We ran HISS+SOC on a (100)-oriented tetragonal TlNa<sub>2</sub>PS<sub>4</sub> surface (space group I-42m) (10.6 Å thick film) and found that its calculated E<sub>gap</sub> is 3.40 eV.
When a (11-20)-oriented trigonal CdPb<sub>2</sub>SeTe<sub>2</sub> surface (space group P3m1) (10.9 Å thick film) is calculated with r2SCAN meta-GGA, the calculated E<sub>gap</sub> is 1.28 eV.
We ran HSE06 hybrid DFT on a (010)-oriented monoclinic Zn<sub>3</sub>Hg<sub>2</sub>S<sub>4</sub>Se surface (space group Cm) (7.9 Å thick film) and found that its calculated E<sub>gap</sub> is 2.42 eV.
We ran WC on tetragonal Y-Cu-Al compound YCu<sub>4</sub>Al<sub>2</sub> (space group I4/mmm) and found that its calculated E<sub>gap</sub> is 0.00 eV.
We ran PBEsol+DMFT on rhombohedral Mn-Pt-Sn compound MnPt<sub>2</sub>Sn<sub>4</sub> (space group R-3m) and found that its calculated E<sub>gap</sub> is 0.00 eV.
When a (100)-oriented tetragonal ytterbium gold silicide YbAu<sub>2</sub>Si<sub>2</sub> surface (space group I4/mmm) (4.3 Å thick film) is calculated with DFT (PBEsol), the calculated E<sub>gap</sub> is 0.00 eV.
We ran HSE03 on a (100)-oriented tetragonal magnesium cadmium oxide MgCd<sub>4</sub>O<sub>5</sub> surface (space group I-4) (3.9 Å thick film) and found that its calculated E<sub>gap</sub> is 1.73 eV.
We ran HISS on the (100) surface of AgInSe2 (space group Pna21) (3.7 Å film) and found that its calculated E<sub>gap</sub> is 3.26 eV. In the lab, bulk AgInSe2 (chalcopyrite, I-42d) shows a band gap of 1.2 eV (298 K).
When a (100) film of RuRh3 (about 8 Å thick, with Fe for the outermost Ru) is calculated with r2SCAN meta-GGA, the calculated E<sub>gap</sub> is 0.00 eV.
We ran DFT (PBEsol) on a (001)-oriented monoclinic Ag-Cu compound Ag<sub>4</sub>Cu surface (space group C2/c) (4.6 Å thick film) and found that its calculated E<sub>gap</sub> is 0.00 eV.
When a (10-10)-oriented trigonal Ga-Al compound GaAl<sub>5</sub> surface (space group P-3m1) (4.9 Å thick film) is calculated with DFT (PBEsol), the calculated E<sub>gap</sub> is 0.00 eV.
We ran HLE17 on the (010) surface of NaC (space group Immm) (16.2 Å film) and found that its calculated E<sub>gap</sub> is 4.33 eV.